DFT results

[vdW-DF3-opt2] CaZn4Al2 (space group I4/mmm, No. 139), (101)-oriented surface, 8.2 Å slab (remark: doubtful: it includes the strain energy of another functional's geometry): surface energy = 0.92 J/m^2
[DFT-r2SCAN] In2Ga3AlSb6 (space group P-4m2), Si substituting for Sb (site 1 of 3), 1 in 12: a-axis lattice constant = 4.409 angstrom, c = 18.73 angstrom, avg. dopant–NN distance (4 neighbors) = 2.464 angstrom, ΔV_atom/V_atom = -2.152 %
[DFT-PBEsol] LaScNi2Si2 (space group P-3m1, No. 164): enthalpy of formation = -0.85 eV atom⁻¹
[DFT (LDA)] SrInP (space group Pnma, No. 62), (100)-oriented surface, 7.4 Å slab: calculated bandgap = 0.00 eV
[HSE12s] Ir3Co (space group Imm2, No. 44), (100)-oriented surface, 6.7 Å slab: calculated bandgap = 0.00 eV
[MACE-MPA-0 (machine-learned potential)] Mo3Rh5 (space group Amm2, No. 38), neutral rhodium-site vacancy (site 1 of 3), molybdenum-rich, 32 atoms/cell: E_form = 2.08 eV
[DFT-r2SCAN] YPdAuAg (space group I-4m2, No. 119), (100)-oriented surface, 6.2 Å slab: mean nearest-neighbour distance = 2.899 angstrom, vertical distance between the film's topmost and bottommost nuclei = 4.479 angstrom, min. internuclear distance = 2.819 angstrom
[DFT-PBEsol] Ca3TaN3 (space group Cmcm, No. 63), (001)-oriented surface, 5.1 Å slab: electron affinity χ = 2.14 eV